Simulation summary

We ran r2SCAN+rVV10 with HSE06 band edges on orthorhombic MgSiN$_{2}$ (010) on rhombohedral GaF$_{3}$ (01$\bar{1}$2) and found that its valence band offset ΔE$_{v}$ (positive if lower in GaF$_{3}$) is 4.33 eV and its conduction band offset ΔE$_{c}$ (positive if lower in GaF$_{3}$) is 2.15 eV. When Cc Ga2Se3(010) on Fm-3m Mg2Si(110) is calculated with r2SCAN+rVV10 with HSE06 band edges, the valence band offset ΔE$_{v}$ (positive if lower in Mg$_{2}$Si) is -1.07 eV and the conduction band offset ΔE$_{c}$ (positive if lower in Mg$_{2}$Si) is 0.44 eV. We ran r2SCAN+rVV10 with HSE06 band edges on P42/nmc HgI2(001) on P-3m1 BaMg2P2(10-11) and found that its valence band offset ΔE$_{v}$ (positive if lower in BaMg$_{2}$P$_{2}$) is -0.56 eV and its conduction band offset ΔE$_{c}$ (positive if lower in BaMg$_{2}$P$_{2}$) is -0.55 eV. When tetragonal AgGaSe$_{2}$ (110) on tetragonal AgAlSe$_{2}$ (110), coincidence cell 2 is calculated with r2SCAN+rVV10 with HSE06 band edges (remark: not checked against measurements), the valence band offset ΔE$_{v}$ (positive if lower in AgAlSe$_{2}$) is 0.33 eV and the conduction band offset ΔE$_{c}$ (positive if lower in AgAlSe$_{2}$) is -0.59 eV. We ran r2SCAN+rVV10 with HSE06 band edges on tetragonal Bi$_{2}$O$_{2}$Te (103) on orthorhombic Sb$_{2}$Se$_{3}$ (101) and found that its valence band offset ΔE$_{v}$ (positive if lower in Sb$_{2}$Se$_{3}$) is 0.35 eV. When cubic ScNiSb (110) on orthorhombic LaGaO$_{3}$ (001) is calculated with r2SCAN+rVV10 with HSE06 band edges, the valence band offset ΔE$_{v}$ (positive if lower in LaGaO$_{3}$) is 3.88 eV and the conduction band offset ΔE$_{c}$ (positive if lower in LaGaO$_{3}$) is -1.27 eV. When δ-ZnCl$_{2}$ (110) on monoclinic B$_{4}$C (010) is calculated with r2SCAN+rVV10 with HSE06 band edges, the valence band offset ΔE$_{v}$ (positive if lower in B$_{4}$C) is -2.98 eV and the conduction band offset ΔE$_{c}$ (positive if lower in B$_{4}$C) is -1.20 eV. We ran r2SCAN+rVV10 with HSE06 band edges on tetragonal Ca$_{4}$As$_{2}$O (001) on cubic Cu$_{3}$NbS$_{4}$ (110) and found that its valence band offset ΔE$_{v}$ (positive if lower in Cu$_{3}$NbS$_{4}$) is 1.62 eV and its conduction band offset ΔE$_{c}$ (positive if lower in Cu$_{3}$NbS$_{4}$) is 0.90 eV.